the gas-phase dissociative electron attachment e⁻ + ZnMe(CH2tBu) → Zn(CH2tBu) + CH3⁻ by B2GP-PLYP-D3(BJ)//ωB97X-D3(BJ) (remark: not checked against measurements) -> thermochemical threshold energy at 0 K 3.08 eV
polar orthorhombic (Pca21) HfO2 with Sr on 3.12% of the cation sites and compensating vacancies on 1.56% of the O sites, (001) film at 0% biaxial strain, one quasi-random Hf31SrO63 cell, uniform polarization reversal with the polar and spacer layers swapping roles by GGA-PBEsol (remark: not checked against measurements) -> switching barrier 49.1 meV per formula unit, energy of the reversed state relative to the start, with the dopants left in place 20.8 meV per formula unit, spontaneous polarization (half the charge switched along c) 49.9 μC/cm²
wurtzite AlN with 16.7% Ca and 16.7% Si on the cation sublattice, (0001) film, -3% biaxial strain, one Al32Ca8Si8N48 SQS, single-domain by r2SCAN+rVV10 (remark: this method missed its lab check; functionals disagree widely) -> piezoelectric constant d33,f of a clamped film (along its normal) 1.36 pm/V
baddeleyite-type HfO2, hafnium-site aluminum paired with oxygen-site nitrogen, charge -1, spin 1/2, on the O site with 3 Hf at a mean 2.08 Å, about C1 symmetry, nucleus: N with 1 Al at 1.99 Å and 2 Hf at 2.17 to 2.20 Å, part of the defect and with the most spin by HSE06 (remark: this charge is never the stable one) -> isotropic ¹⁴N hyperfine coupling a 20.3 MHz, axial ¹⁴N hyperfine coupling b (A∥ = a + 2b) 37.5 MHz, quadrupole coupling eQVzz/h of ¹⁴N 6.15 MHz, field-gradient asymmetry η 0.25, net spin on the atom (in its Voronoi cell) 0.879 electrons, net s spin on the atom (in its PAW sphere) 0.018 electrons
amorphous In-Zn mixed oxide with a molar In-to-Zn ratio of 5:1, O atom (bonded to 4 In; 2.95 Å from the defect) at an O vacancy holding one H (charge +1; as H on metal; the missing O was bonded to 4 In and 1 Zn; nearest metals Zn at 1.9 Å, In at 2.4 Å, In at 2.6 Å, In at 2.8 Å and In at 2.8 Å) by r²SCAN (remark: not checked against measurements; a learned potential made the glass; without the cell's charged background, about 0.2 eV higher per unit of positive charge; with the core hole its sign may differ) -> initial-state O 1s binding-energy shift (relative to its element's mean in the defect-free film) 0.52 eV, initial-state O 1s binding-energy shift (relative to the same atom without the defect) 0.18 eV
zircon-type HfSiO4, silicon vacancy defect, spin-1 center in the -2 charge state, symmetry close to C2 by PBEsol on HSE06 geometries (remark: this charge is never the stable one) -> net spin on all the Hf atoms -0.01 electrons, net spin on all the O atoms 1.98 electrons, net spin on all the Si atoms 0.02 electrons
bond scission of adsorbed CH3N(CH3)CH2C(CH2)O that gives CH3N(CH2)CH2C(CH2)O* and H* on copper (111) by RPBE//rev-vdW-DF2 -> activation barrier from the adsorbed reactant 1.01 eV
S_Al substitution at the Σ3 (112)[1-10] STGB in CsCl-type RuAl, segregant areal density 1.15 nm^-2 by r²SCAN (remark: not checked against measurements) -> segregation energy from the same sort of site in bulk RuAl (negative if bound) (most stable site) -0.25 eV
gas-phase dissociative electron attachment e⁻ + NEt2 → CH3CHNCH2CH3 + H⁻, parent molecule: diethylaminyl radical by r2SCAN-D4//ωB97X-D3(BJ) (remark: not checked against measurements) -> thermochemical threshold energy at 0 K 0.75 eV
gas-phase reaction MoF6 + SiH3NHSiH3 → Mo(N(SiH3)2)F5 + HF, second reactant: a molecular model of an imide bridge; surface modeled: silicon nitride by PW6B95-D3(BJ)//ωB97X-D3(BJ) (remark: not checked against measurements) -> reaction enthalpy at 298 K 15.8 kJ/mol
isolated system of one neutral magnesium atom and one neutral osmium atom, lowest-energy state found, separate α and β spatial orbitals by scalar-relativistic r2SCAN -> net number of unpaired spins (0.25 Å apart) 0.00, net number of unpaired spins (0.3 Å apart) 0.00, net number of unpaired spins (0.35 Å apart) 0.00, net number of unpaired spins (0.4 Å apart) 0.00, net number of unpaired spins (0.45 Å apart) 0.00, net number of unpaired spins (0.5 Å apart) 0.00
bare anatase TiO2(101), ordered monolayer of the thiol C11H24OS (R-SH → RS* + H*, R = 11-hydroxyundecyl, H* on a surface anion), 5.17 molecules per nm², 2 per cell by rev-vdW-DF2 (remark: this kind of calculation missed its lab check; protons moved, so the layer isn't quite the equation's product) -> monolayer thickness (from the uncoated surface's top atom to the molecules', not counting H) 14.8 Å
gaseous SnF⁺, singlet, cation of: tin monofluoride by ωB97X-D3(BJ) -> Hirshfeld charge on the Sn atom 1.22 e, Hirshfeld charge on the F atom -0.22 e
Se diffusion along the Σ5 (210)[001] symmetric tilt grain boundary in fcc Ag by r²SCAN (remark: this method missed its lab check; may depend on the cell's width) -> energy of the pair of substitutional Se and a vacancy on Ag sites above the most stable state of Se there 0.09 eV
gas-phase dissociation AlCl2(OMe)⁺ → AlCl2⁺ + OCH3 by ωB97M-V//ωB97X-D3(BJ) (remark: not checked against measurements) -> dissociation energy at 0 K 2.30 eV
beta-Si3N4, silicon-site tantalum, charge 0, spin 1/2, about Cs symmetry, nucleus: Si with 4 N at 1.69 to 1.74 Å, 3.04 Å from the atom with the most spin, mean of 2 alike by r2SCAN on HSE06 geometries (remark: the isotropic part lacks core polarization) -> isotropic ²⁹Si hyperfine coupling a -51.4 MHz, axial ²⁹Si hyperfine coupling b (A∥ = a + 2b) -2.96 MHz